Computed values

Q: What does TASK give for oxygen interstitial near the interface between monoclinic HfO₂(001) and amorphous SiO₂ (0.3 Å into the monoclinic HfO2 from interface 2, bonded to 2 O at charge +2, bonded to 2 Hf + 1 Si at charge -2) (remark: one site in one model; the same calculation in HSE06 missed its lab check)?
A: The thermodynamic transition level ε(0/-2) referenced to the valence band maximum of monoclinic HfO₂ is 1.81 eV.

Task: estimate the LAK on r2SCAN geometries result for an O atom (bonded to 1 In, 2 Ga and 1 Zn; 2.84 Å from the defect) at an O vacancy holding two H (charge 0; as two H on metals; the missing O was bonded to 1 In and 2 Ga; nearest metals Ga at 2.1 Å, In at 2.1 Å, Ga at 2.4 Å, Ga at 3.2 Å and In at 3.7 Å) in a-InGaZnO (In:Ga:Zn = 3:2:1) (remark: such values missed their lab check; a learned potential made the glass).
Answer: electric quadrupole coupling constant C_Q of the O-17 nucleus 1.92 MHz

Task: estimate the r²SCAN result for vacancy-assisted Bi migration in Ru₂Al₃ [No. 139] (starting from an Bi_Ru–V_Ru pair, whose minimum-energy arrangement puts Bi on the Al sublattice) (remark: this method missed its lab check; an upper bound).
Answer: diffusion activation energy at constant vacancy concentration 2.95 eV

Task: estimate the DD-r2SCAN result for a vacant Ga site neighboring Ga-site Ca (Va_{Ga}–Ca_{Ga}) in beta-Ga₂O₃ [No. 12] (at Ga sites with 4 O neighbors (average 1.84 Å) and 6 O neighbors (average 2.00 Å), spin moment 2 μB in the 0 charge state and 1 μB in the -1 charge state) (remark: the same atoms are lower as another defect).
Answer: (0/-) thermodynamic transition level above the valence band edge 2.52 eV and (0/-) thermodynamic transition level below the conduction band edge 3.02 eV

Q: What does PBEsol on HSE06 geometries give for Al-site Hf (Hf_{Al}) in wurtzite AlN (charge -1, spin 1, about Cs symmetry, nucleus: Al with 4 N at 1.84 to 1.91 Å, 5.25 Å from the atom with the most spin) (remark: the ground state is unsure; the isotropic part lacks core polarization)?
A: The a_iso(²⁷Al) is 36.7 MHz and the axial part b of the aluminum-27 hyperfine interaction (A∥ = A_iso + 2b) is 1.15 MHz.

Q: What does r2SCAN+rVV10 give for the reaction N-H* + AlH3(NEtMe2) → N-AlH2(NEtMe2)* + H2 (first ligand exchange) on β-Si3N4(0001) with 6.0 NH2 and 6.0 NH per nm² (1.50 nm² cell)?
A: The ε_HOMO of the starting slab relative to the vacuum level is -4.24 eV, the lowest unoccupied energy level of the starting slab with respect to vacuum is -0.54 eV and the change in outward electric dipole moment per cell on forming the activated complex from the unreacted surface is 0.19 e Å.

Q: What does BEEF-vdW on rev-vdW-DF2 geometries give for an ordered monolayer of the carboxylic acid C7H5F9O2 (R-COOH → RCOO* + ½ H2, R = 1H,1H,2H,2H-perfluorohexyl) on bare W(110) (3.54 molecules per nm², 1 per cell) (remark: this kind of calculation missed its lab check; such changes were mostly too negative; a carboxylate has bent over, and binds through its carbon too)?
A: The WF shift vs. uncoated substrate is 0.92 eV.

Q: What does r²SCAN give for Ti-site Re (Re_{Ti}) in rutile (TiO₂) (charge +3, atom: Ti with 6 O at 1.88 to 2.10 Å, 3.7 Å from the defect)?
A: The ground-state Bader charge of Ti is 2.34 e and the Ti Bader charge variation ΔQ with respect to the perfect lattice is 0.00 e.

Q: What does HSE06 give for Mn on Ga's site next to interstitial Be in wurtzite GaN [P63mc] (charge +1, spin 5/2, about Cs symmetry, nucleus: Ga with 4 N at 1.91 to 2.00 Å and 1 Be at 2.61 Å, 3.49 Å from the atom with the most spin, mean of 2 alike)?
A: The nuclear quadrupole coupling constant (NQCC) of gallium-69 is 21.4 MHz, the asymmetry parameter of the electric-field-gradient (EFG) tensor is 0.46, the Voronoi spin population of the atom is 0.006 electrons, the s-projected spin magnetization within the atom's PAW sphere is 0.002 electrons, the p-projected spin magnetization within the atom's PAW sphere is 0.003 electrons and the d-projected spin magnetization within the atom's PAW sphere is 0.001 electrons.

Task: estimate the rev-vdW-DF2 result for an ordered monolayer of the carboxylic acid C13H23F3O2 (R-COOH → RCOO* + ½ H2, R = 12,12,12-trifluorododecyl) on clean Rh(111) (4.02 molecules per square nanometre, with 1 in the computational cell).
Answer: number of gauche defects in the chains 0 per cell, number of adsorbate–surface bonds averaged over the molecules 2 per molecule and average adsorbate–substrate bond length d(O–Rh) 2.08 Å

Q: What does PBEsol on rescaled r2SCAN geometries give for Cl at a vacancy trap on the Al sublattice of TiAlN₂ [No. 141] (remark: not checked against measurements; the small cell strains the interstitial, raising its energy; the lone vacancy reconstructs, with one Ti atom moved from its own site to a site of Al)?
A: The log10 of the vacancy concentration per host atom required to trap 50% of the Cl at 100 °C is -22.8, the log10 of the vacancy concentration per host atom required to trap 50% of the Cl at 400 °C is -12.5 and the log10 of the vacancy concentration per host atom required to trap 50% of the Cl at 800 °C is -7.6.

Task: estimate the harmonic transition-state theory on optB88-vdW//rev-vdW-DF2 result for the step HCl* → Cl* + H* on the Si-terminated TaSi₂(101̄2) surface with a Cl precoverage of 9.2 nm⁻² (simulation cell of 1.53 nm² in the surface plane) (remark: the same calculation in rev-vdW-DF2 missed its lab check on clean surfaces' barriers; the layer has a lower arrangement that the search missed; the surface itself rearranges; the layer rearranges into a higher form than its reference, and a lower one may exist; may include a further rebuilding of the surface; the layer is metastable).
Answer: log₁₀ of the reaction probability per gas-surface collision at 300 °C, without blocking by the layer -12.4